Calculated properties

With r2SCAN+rVV10, we obtain for Pt(111) [Fm-3m] on a Cu(111) [Fm-3m] substrate, fit 3 an ideal work of separation of 4.10 J/m2, a shortest interatomic distance across the interface of 2.42 Å and a Φ(film) − Φ(substrate) of 0.770 eV.

With r2SCAN+rVV10, we obtain for CsCl(100) [Pm-3m] on a Ba<sub>3</sub>TiS<sub>5</sub>(001) [I4/mcm] substrate an ideal work of separation of 0.829 J/m2, a shortest interatomic distance across the interface of 3.12 Å and an interface dipole (ID) of -1.65 eV.

With r2SCAN+rVV10, we obtain for I4/mcm Hf2Si(211) on P63/mmc Ru(0001), fit 2 an ideal work of separation of 4.80 J/m2, a shortest interatomic distance across the interface of 2.34 Å and a Φ(film) − Φ(substrate) of -0.869 eV.

With r2SCAN+rVV10, we obtain for VNi<sub>3</sub>(001) [I4/mmm] on a BaTiO<sub>3</sub>(100) [P4mm] substrate (remark: this method failed a lab check: work of separation) an ideal work of separation of 2.65 J/m2.

With r2SCAN+rVV10, we obtain for SnSe<sub>2</sub>(0001) [P-3m1] on a Bi<sub>4</sub>O<sub>7</sub>(010) [P-1] substrate an ideal work of separation of 0.261 J/m2, a shortest interatomic distance across the interface of 3.47 Å and an interface dipole (ID) of 1.21 eV.

Calculations on Sn(101) [I4<sub>1</sub>/amd] on a ZrTe<sub>3</sub>(001) [P2<sub>1</sub>/m] substrate, fit 2 with r2SCAN+rVV10 yield an ideal work of separation of 0.654 J/m2, a shortest interatomic distance across the interface of 3.06 Å and a Φ(film) − Φ(substrate) of -0.822 eV.

Calculations on NaInS<sub>2</sub>(10-14) [R-3m] on a Si(110) [Fd-3m] substrate, fit 2 with r2SCAN+rVV10 yield an ideal work of separation of 1.05 J/m2, a shortest interatomic distance across the interface of 2.19 Å and an interface dipole (ID) of -1.38 eV.

With r2SCAN+rVV10, we obtain for LaRh<sub>2</sub>(110) [Fd-3m] on an AlGaN<sub>2</sub>(100) [Pmc2<sub>1</sub>] [wurtzite (11-20)] substrate (remark: this method failed a lab check: work of separation) an ideal work of separation of 2.35 J/m2.

With r2SCAN+rVV10, we obtain for I41/a CaMoO4(001) on Fm-3m PbTe(100) an ideal work of separation of 0.300 J/m2, a shortest interatomic distance across the interface of 2.94 Å and an interface dipole (ID) of -0.107 eV.

Calculations on PdGe(111) [Pnma] on a PtTe<sub>2</sub>(0001) [P-3m1] substrate with r2SCAN+rVV10 yield an ideal work of separation of 1.08 J/m2, a shortest interatomic distance across the interface of 2.60 Å and a Φ(film) − Φ(substrate) of 0.173 eV.

Calculations on ZnS(110) [F-43m] on a Ba<sub>4</sub>Sb<sub>2</sub>O(001) [I4/mmm] substrate, fit 2 with r2SCAN+rVV10 yield an ideal work of separation of 0.860 J/m2, a shortest interatomic distance across the interface of 2.46 Å and an interface dipole (ID) of 1.42 eV.

With r2SCAN+rVV10, we obtain for Cmcm CrB(111) on Fm-3m Cu(100), fit 2 an ideal work of separation of 3.76 J/m2, a shortest interatomic distance across the interface of 1.97 Å and a Φ(film) − Φ(substrate) of 0.500 eV.

Calculations on Rb<sub>2</sub>ZnCl<sub>4</sub>(001) [Pnma] on a Si<sub>2</sub>CN<sub>4</sub>(100) [Aea2] substrate with r2SCAN+rVV10 yield an ideal work of separation of 0.506 J/m2, a shortest interatomic distance across the interface of 1.96 Å and an interface dipole (ID) of -1.38 eV.

With r2SCAN+rVV10, we obtain for As<sub>2</sub>Te<sub>3</sub>(001) [C2/m] on a Si(100) [Fd-3m] substrate an ideal work of separation of 1.37 J/m2, a shortest interatomic distance across the interface of 2.38 Å and an interface dipole (ID) of 0.0399 eV.

Calculations on BaS(100) [Fm-3m] on a Pb<sub>3</sub>O<sub>4</sub>(100) [Pbam] substrate with r2SCAN+rVV10 yield an ideal work of separation of 0.587 J/m2, a shortest interatomic distance across the interface of 2.61 Å and an interface dipole (ID) of -0.178 eV.

Calculations on Ca<sub>2</sub>Ge(100) [Pnma] on an AgI(100) [F-43m] substrate with r2SCAN+rVV10 yield an ideal work of separation of 1.22 J/m2, a shortest interatomic distance across the interface of 2.45 Å and an interface dipole (ID) of -1.42 eV.

Calculations on ZrSi<sub>2</sub>(010) [Cmcm] on a Ca<sub>3</sub>SiO(100) [Pnma] substrate with r2SCAN+rVV10 (remark: this method failed a lab check: work of separation) yield an ideal work of separation of 1.60 J/m2.

With r2SCAN+rVV10, we obtain for NaI(110) [Fm-3m] on a Sc<sub>2</sub>Si<sub>2</sub>O<sub>7</sub>(010) [C2/m] substrate an ideal work of separation of 0.866 J/m2, a shortest interatomic distance across the interface of 2.32 Å and an interface dipole (ID) of 1.11 eV.

Calculations on Sb(0001) [R-3m] on a TiN(100) [Fm-3m] substrate with r2SCAN+rVV10 yield an ideal work of separation of 0.652 J/m2, a shortest interatomic distance across the interface of 3.02 Å and a Φ(film) − Φ(substrate) of 1.47 eV.

With r2SCAN+rVV10, we obtain for P4/nmm BiOBr(001) on I41/amd In2S3(001) an ideal work of separation of 0.358 J/m2, a shortest interatomic distance across the interface of 3.06 Å and an interface dipole (ID) of -0.521 eV.

With r2SCAN+rVV10, we obtain for TaNi<sub>3</sub>(100) [Pmmn] on a Ga(100) [Cmce] substrate an ideal work of separation of 3.19 J/m2, a shortest interatomic distance across the interface of 2.37 Å and a Φ(film) − Φ(substrate) of 0.526 eV.

With r2SCAN+rVV10, we obtain for Ni<sub>2</sub>B(110) [I4/mcm] on a Ru(0001) [P6<sub>3</sub>/mmc] substrate, fit 2 an ideal work of separation of 4.55 J/m2, a shortest interatomic distance across the interface of 2.34 Å and a Φ(film) − Φ(substrate) of -0.345 eV.

Calculations on Fm-3m MgO(100) on P-3m1 CaMg2As2(10-11) with r2SCAN+rVV10 yield an ideal work of separation of 0.534 J/m2, a shortest interatomic distance across the interface of 2.10 Å and an interface dipole (ID) of -0.902 eV.

Calculations on Li(111) [Im-3m] on a LaCu<sub>2</sub>(0001) [P6/mmm] substrate with r2SCAN+rVV10 yield an ideal work of separation of 1.96 J/m2, a shortest interatomic distance across the interface of 2.45 Å and a Φ(film) − Φ(substrate) of -1.42 eV.

Calculations on Bi<sub>2</sub>Ti<sub>4</sub>O<sub>11</sub>(100) [C2/c] on a GaP(100) [F-43m] substrate with r2SCAN+rVV10 yield an ideal work of separation of 0.407 J/m2, a shortest interatomic distance across the interface of 1.92 Å and an interface dipole (ID) of -0.953 eV.

Calculations on Cu(111) [Fm-3m] on a Ca(111) [Fm-3m] substrate with r2SCAN+rVV10 yield an ideal work of separation of 2.25 J/m2, a shortest interatomic distance across the interface of 2.72 Å and a Φ(film) − Φ(substrate) of 1.71 eV.

Calculations on R-3m Sb(0001) on P-3m1 MgI2(0001) with r2SCAN+rVV10 (remark: this method failed a lab check: work of separation) yield an ideal work of separation of 0.224 J/m2.

With r2SCAN+rVV10, we obtain for HfO<sub>2</sub>(001) [P4<sub>2</sub>/nmc] on a GeTe(110) [Fm-3m] substrate, fit 2 an ideal work of separation of 0.419 J/m2, a shortest interatomic distance across the interface of 2.05 Å and an interface dipole (ID) of -0.163 eV.

With r2SCAN+rVV10, we obtain for the Ni(111)/BeAl<sub>2</sub>O<sub>4</sub>(101) interface (remark: this method failed a lab check: a work of adhesion's change between two substrates) an ideal work of separation of 1.46 J/m2, an adhesion energy W<sub>ad</sub> (capped at twice the metal's surface energy) of 1.46 J/m2 and a θ<sub>c</sub> of 114 degrees.

Calculations on Al(100) [Fm-3m] on a La<sub>2</sub>O<sub>2</sub>Se(01-11) [P-3m1] substrate with r2SCAN+rVV10 (remark: this method failed a lab check: work of separation) yield an ideal work of separation of 0.834 J/m2.

Calculations on Fm-3m Al(100) on Im-3m Li(100), fit 2 with r2SCAN+rVV10 yield an ideal work of separation of 1.75 J/m2, a shortest interatomic distance across the interface of 2.72 Å and a Φ(film) − Φ(substrate) of 1.31 eV.

Calculations on CsCuO(110) [Cmcm] on a La<sub>2</sub>GeI<sub>2</sub>(0001) [R-3m] substrate with r2SCAN+rVV10 yield an ideal work of separation of 0.282 J/m2, a shortest interatomic distance across the interface of 3.77 Å and an interface dipole (ID) of -2.54 eV.